HSE06 gives MgZnSe2 [R-3m] (-2% biaxial strain in the (0001) plane) a theoretical smallest valence-to-conduction band gap at the same k-point of 1.607 eV.